Calculated properties

When the aqueous equilibrium [Co(C3H4N2)2(H2O)4]²⁺ ⇌ [Co(C3H4N2)2(OH)(H2O)2]⁺ + H2O + H⁺ (ligand, in any protonation state: imidazole) is calculated with ωB97M-V/SMD//B3LYP-D4 with 12 explicit outer waters (remark: this method missed its lab check; the method's mean absolute error on like measurements is 1.6 log units), the negative base-10 logarithm of the acid dissociation constant at 25 °C is 10.7 and the standard Gibbs free energy of reaction at 25 °C is 60.9 kJ/mol. We ran ωB97M-V/SMD//B3LYP-D4 with 12 explicit outer waters on the deprotonation of [CeF₃(H₂O)₄] to [CeF₃(OH)(H₂O)₃]⁻ and H⁺ in aqueous solution (remark: this method missed its lab check; the method's mean absolute error on like measurements is 1.6 log units) and found that its negative base-10 logarithm of the acid dissociation constant at 25 °C is 13.2 and its standard Gibbs free energy of reaction at 25 °C is 75.2 kJ/mol. When [Bi(H₃SiO₄)(H₂O)₇]²⁺ = [Bi(H₃SiO₄)(OH)(H₂O)₅]⁺ + H₂O + H⁺ (aqueous) (ligand, in any protonation state: silicate) is calculated with ωB97M-V/SMD//B3LYP-D4 with no outer waters and a literature proton hydration energy (remark: this method missed its lab check; the method's mean absolute error on like measurements is 4.1 log units), the negative base-10 logarithm of the acid dissociation constant at 25 °C is -0.4 and the standard Gibbs free energy of reaction at 25 °C is -2.4 kJ/mol. We ran PBE0-D3(BJ)/SMD//B3LYP-D4 with 12 explicit outer waters on the deprotonation of [Pt(SO₄)(H₂O)₃] to [Pt(SO₄)(OH)(H₂O)₂]⁻ and H⁺ in aqueous solution (ligand, in any protonation state: sulfate) (remark: the same calculation in ωB97M-V/SMD missed its lab check; the method's mean absolute error on like measurements is 2.2 log units) and found that its negative base-10 logarithm of the acid dissociation constant at 25 °C is 4.4. We ran LC-ωPBE-D3(BJ)/SMD//B3LYP-D4 with no outer waters and a literature proton hydration energy on the aqueous equilibrium [Ta(HPO4)(OH)4(H2O)]⁻ ⇌ [TaO(HPO4)(OH)3(H2O)]²⁻ + H⁺ (ligand, in any protonation state: phosphate) (remark: the same calculation in ωB97M-V/SMD missed its lab check; the method's mean absolute error on like measurements is 4.1 log units) and found that its negative base-10 logarithm of the acid dissociation constant at 25 °C is 8.1. We ran r²SCAN-D4/SMD//B3LYP-D4 with 12 explicit outer waters on the acid dissociation [Ag(C₂H₈N₂)(H₂O)₂]⁺(aq) ⇌ [Ag(C₂H₈N₂)(OH)](aq) + H₂O + H⁺(aq) (ligand, in any protonation state: ethylenediamine) (remark: the same calculation in ωB97M-V/SMD missed its lab check; the method's mean absolute error on like measurements is 2.6 log units) and found that its negative base-10 logarithm of the acid dissociation constant at 25 °C is 7.1. When the deprotonation of [Ce(C₁₀H₁₃N₂O₈)(H₂O)₂] to [Ce(C₁₀H₁₂N₂O₈)(H₂O)₂]⁻ and H⁺ in aqueous solution (ligand, in any protonation state: ethylenediaminetetraacetate) is calculated with r²SCAN-D4/SMD//B3LYP-D4 with 12 explicit outer waters (remark: the same calculation in ωB97M-V/SMD missed its lab check; the method's mean absolute error on like measurements is 2.6 log units; Ce's f orbital was held fixed, which can move it by several kJ/mol), the negative base-10 logarithm of the acid dissociation constant at 25 °C is 3.3. We ran r²SCAN-D4/SMD//B3LYP-D4 with no outer waters and a literature proton hydration energy on the aqueous equilibrium [Ce(H3SiO4)(H2O)7]³⁺ ⇌ [Ce(H3SiO4)(OH)(H2O)6]²⁺ + H⁺ (ligand, in any protonation state: silicate) (remark: the same calculation in ωB97M-V/SMD missed its lab check; the method's mean absolute error on like measurements is 4.0 log units) and found that its negative base-10 logarithm of the acid dissociation constant at 25 °C is -2.9. We ran ωB97M-V/SMD//B3LYP-D4 with 12 explicit outer waters on the aqueous equilibrium [Ti(C6H7O7)(OH)(H2O)3]²⁺ ⇌ [Ti(C6H6O7)(OH)(H2O)2]⁺ + H2O + H⁺ (ligand, in any protonation state: citrate) (remark: this method missed its lab check; the method's mean absolute error on like measurements is 1.6 log units) and found that its negative base-10 logarithm of the acid dissociation constant at 25 °C is -4.0 and its standard Gibbs free energy of reaction at 25 °C is -23.0 kJ/mol. We ran LC-ωPBE-D3(BJ)/SMD//B3LYP-D4 with no outer waters and a literature proton hydration energy on the proton dissociation step [Pt(NH₂OH)(H₂O)₃]^2+ <=> [Pt(NH₂OH)(OH)(H₂O)₂]^+ + H^+ in water (ligand, in any protonation state: hydroxylamine) (remark: the same calculation in ωB97M-V/SMD missed its lab check; the method's mean absolute error on like measurements is 4.1 log units) and found that its negative base-10 logarithm of the acid dissociation constant at 25 °C is -1.0. When the aqueous equilibrium [Pd(C2H7NO)(H2O)2]²⁺ ⇌ [Pd(C2H6NO)(H2O)2]⁺ + H⁺ (ligand, in any protonation state: ethanolamine) is calculated with r²SCAN-D4/SMD//B3LYP-D4 with no outer waters and a literature proton hydration energy (remark: the same calculation in ωB97M-V/SMD missed its lab check; the method's mean absolute error on like measurements is 4.0 log units), the negative base-10 logarithm of the acid dissociation constant at 25 °C is -1.2. We ran LC-ωPBE-D3(BJ)/SMD//B3LYP-D4 with no outer waters and a literature proton hydration energy on the aqueous equilibrium [Ca(NO3)(H2O)6]⁺ ⇌ [Ca(NO3)(OH)(H2O)5] + H⁺ (ligand, in any protonation state: nitrate) (remark: the same calculation in ωB97M-V/SMD missed its lab check; the method's mean absolute error on like measurements is 4.1 log units) and found that its negative base-10 logarithm of the acid dissociation constant at 25 °C is 18.5. We ran LC-ωPBE-D3(BJ)/SMD//B3LYP-D4 with no outer waters and a literature proton hydration energy on the deprotonation of [WO₂(C₂H₃O₂)(OH)(H₂O)₂] to [WO₂(C₂H₃O₂)(OH)₂(H₂O)]⁻ and H⁺ in aqueous solution (ligand, in any protonation state: acetate) (remark: the same calculation in ωB97M-V/SMD missed its lab check; the method's mean absolute error on like measurements is 4.1 log units) and found that its negative base-10 logarithm of the acid dissociation constant at 25 °C is 1.7. When the aqueous acid–base equilibrium [Cd(C₂O₄)(H₂O)₄] ⇌ [Cd(C₂O₄)(OH)(H₂O)₂]⁻ + H⁺ + H₂O (ligand, in any protonation state: oxalate) is calculated with ωB97M-V/SMD//B3LYP-D4 with no outer waters and a literature proton hydration energy (remark: this method missed its lab check; the method's mean absolute error on like measurements is 4.1 log units), the negative base-10 logarithm of the acid dissociation constant at 25 °C is 9.2 and the standard Gibbs free energy of reaction at 25 °C is 52.7 kJ/mol. When the reaction [Bi(C₂H₈N₂)(H₂O)₅]³⁺ ⇌ [Bi(C₂H₈N₂)(OH)(H₂O)₄]²⁺ + H⁺ in aqueous solution (ligand, in any protonation state: ethylenediamine) is calculated with LC-ωPBE-D3(BJ)/SMD//B3LYP-D4 with no outer waters and a literature proton hydration energy (remark: the same calculation in ωB97M-V/SMD missed its lab check; the method's mean absolute error on like measurements is 4.1 log units), the negative base-10 logarithm of the acid dissociation constant at 25 °C is 0.5. When the aqueous acid–base equilibrium [FeCl₃(H₂O)₃] ⇌ [FeCl₃(OH)(H₂O)]⁻ + H⁺ + H₂O is calculated with r²SCAN-D4/SMD//B3LYP-D4 with 12 explicit outer waters (remark: the same calculation in ωB97M-V/SMD missed its lab check; the method's mean absolute error on like measurements is 2.6 log units), the negative base-10 logarithm of the acid dissociation constant at 25 °C is 4.5.